Computed values

We ran DFT-r2SCAN on a neutral Te-on-Th antisite defect in SbTeTh (P4/nmm) (24-atom supercell, elemental reference states) and found that its defect formation enthalpy ΔHf is 3.84 eV.